Simulation summary

According to r²SCAN+rVV10, Cs2SnSe3 [C2/m] has a density of 4.38 g/cm³, an energy above competing phases of -29 meV/atom and a cohesive energy of 3.30 eV/atom. At the DFT-HSE06 level, Bi₂O₃ [C2/m] shows a calculated band gap of 2.8 eV. In the lab, Bi2O3 (phase not stated) shows a band gap of 2.8 eV (300 K, direct). At the r²SCAN+U level, tetragonal spinel CuMn₂O₄ shows an energy of formation of -1.6 eV per atom. At the DFT-r2SCAN level, tetragonal DyNbO₄ shows a volume of 12 Å³ per atom. According to r²SCAN+U, Sr₂FeO₂(BO₃) [P-42₁m] has a net moment of 0.0 μB per atom. At the a learned potential, harmonic, on a structure that the potential relaxed and DFT didn't level, RbYTe₄ [P4/nbm] (element: Rb) shows a lowest optical phonon at Γ (negative if imaginary) by a learned potential of 48 cm⁻¹, a highest phonon at Γ without the LO shift by a learned potential of 185 cm⁻¹, a lowest phonon among the waves that double the cell (negative if imaginary) by a learned potential of 21 cm⁻¹, a most imaginary phonon (negative, or 0 if there is none) by a learned potential of 0 cm⁻¹, a top of the phonon spectrum by a learned potential of 187 cm⁻¹ and a mean phonon frequency by a learned potential of 102 cm⁻¹. According to DFT-r2SCAN, K₂UTcO₆ [R-3m] has a largest atomic moment of 1.50 μB, a magnetisation of 0.00 T and a lead of parallel spins over the best other order of -26 meV per magnetic atom. According to r²SCAN+rVV10 with independent particles and HSE06's gap, Rb₂CuP [Cmcm] (gap: HSE06, wavelength: 589, thickness: 500) has an electronic permittivity by independent particles of 5.76. According to DFT-r2SCAN, Na₂FeRuO₆ [R3] has a density of 4.30 g/cm³, an energy above competing phases of 2 meV/atom and a cohesive energy of 4.47 eV/atom. According to DFT-r2SCAN, Ag₂V₃PoS₆ [P-62m] has a calculated least direct gap of 0.22 eV. According to r²SCAN+D4, BiSb3Te6 [R3m] has an energy of formation of -0.2 eV per atom. According to DFT-r2SCAN, NbVCP [P-3m1] has an energy of formation of -0.8 eV per atom. At the DFT-r2SCAN level, Cu₃(OH)₂F₄ [P2₁/c] (remark: the magnetic order is undecided) shows a largest atomic moment of 0.72 μB, a magnetisation of 0.10 T and a lead of parallel spins over the best other order of -10 meV per magnetic atom. According to PBE against the same mixture, MgZnTi2O6 [R3] (compare: mixture) has an energy in PBE above the mixture of its competing phases of 13 meV per atom. At the r²SCAN+rVV10 level, TaSiICl₇ [Pm] shows a volume of 28 Å³ per atom. At the DFT-HSE06 level, CaIn2S4 [Imma] shows a calculated least direct gap of 1.38 eV. Experiment gives CaIn2S4 (Fd-3m) a band gap of 1.98 eV. At the DFT-PBE level, TaWB₂ [Pmmn] shows a density of 14.71 g/cm³, a cohesive energy of 7.85 eV/atom and a states at Fermi level of 0.33 per eV per atom. At the DFT-PBE level, Rb2NaMnF6 [I4/mmm] shows a net moment of 0.4 μB per atom. At the DFT-r2SCAN level, KMnInS₃ [R3m] shows a calculated band gap of 1.9 eV. According to r²SCAN+rVV10, BiAl₄Se₅ [Pmm2] has a mass that the first step gives off as Se of 55.5 %. According to DFT-r2SCAN, BaPbCu₂O₄ [I4mm] has a net moment of 0.0 μB per atom. According to PBE0, MgHfO₃ [R32] has a calculated band gap of 7.2 eV. At the DFT-r2SCAN level, Nd₂Fe₁₄Co₃C₃ [R-3m] (remark: 4f moments left out) shows a net moment of 1.9 μB per atom. At the DFT-r2SCAN level, Sc2RhSn6 [Cmmm] shows an energy of formation of -0.4 eV per atom.